Simulation summary

With hybrid DFT (HSE06), we obtain for Sn substituting for Zn in wurtzite zinc(II) oxide (charge +2) a distance from Sn to O (the 3 nearest O) of 1.96 Å, a stretching force constant between Sn and O (the 3 nearest O) of 16.4 eV/Å², a distance from Sn to O (the 4th nearest O) of 1.98 Å and a stretching force constant between Sn and O (the 4th nearest O) of 15.2 eV/Å².
With DFT (r2SCAN), we obtain for Sn substituting for Zn in ZnInGaO4 (indium gallium zinc oxide) in R3m (ordered model, charge +2) a distance from Sn to O (the 3 nearest O) of 1.99 Å, a stretching force constant between Sn and O (the 3 nearest O) of 14.7 eV/Å², a distance from Sn to O (the 4th nearest O) of 1.99 Å, a stretching force constant between Sn and O (the 4th nearest O) of 13.4 eV/Å², a distance from Sn to O (the 5th nearest O) of 2.27 Å and a stretching force constant between Sn and O (the 5th nearest O) of 1.1 eV/Å².